| Compound | System | Functional | Remark | Result |
|---|---|---|---|---|
| non-crystalline In-Ga oxide of metal composition In:Ga = 2:1 | In atom (bonded to 6 O; 3.34 Å from the defect) at an O vacancy holding two H (charge +2; as one H on metal and a hydroxyl; the missing O was bonded to 1 In and 2 Ga; nearest metals Ga at 1.8 Å, Ga at 2.0 Å, In at 2.6 Å, In at 3.3 Å and In at 3.3 Å) | HSE06 on r²SCAN geometries | such values missed their lab check, which had only other elements; a learned potential made the glass; includes a lasting rearrangement of the glass | C_Q (e²qQ/h) of ¹¹⁵In 129 MHz |
| non-crystalline In-Zn oxide of metal composition In:Zn = 5:1 | In atom (neighbours O at 2.06, 2.18 and 2.18 Å; H at 1.71 Å; nearest metal In at 3.39 Å; 1.71 Å from the defect) at interstitial H (charge -1; as H on metal; nearest metals In at 1.7 Å, In at 2.5 Å, In at 3.1 Å, In at 3.3 Å and In at 3.4 Å) | r2SCAN | such values missed their lab check, which had only other elements; a learned potential made the glass; usually not the lowest form at this charge; includes a lasting rearrangement of the glass | C_Q (e²qQ/h) of ¹¹⁵In -474 MHz; ηQ 0.08 |
| non-crystalline In-Zn oxide of metal composition In:Zn = 2:1 | In atom (bonded to 5 O; 3.36 Å from the defect) at an O vacancy (charge 0; the missing O was bonded to 3 In; nearest metals In at 1.3 Å, In at 1.7 Å, In at 3.4 Å, Zn at 3.5 Å and In at 3.5 Å) | LAK on r²SCAN geometries | such values missed their lab check, which had only other elements; a learned potential made the glass; the structure isn't a minimum in HSE06; it may ionize in a larger cell; includes a lasting rearrangement of the glass | C_Q (e²qQ/h) of ¹¹⁵In -201 MHz |
| non-crystalline In-Zn oxide of metal composition In:Zn = 1:2 | In atom (bonded to 6 O; 2.53 Å from the defect) at interstitial H (charge +1; as a hydroxyl; nearest metals Zn at 2.3 Å, In at 2.5 Å, In at 2.6 Å, In at 2.8 Å and In at 2.9 Å) | LAK on r²SCAN geometries | such values missed their lab check, which had only other elements; a learned potential made the glass | C_Q (e²qQ/h) of ¹¹⁵In -198 MHz |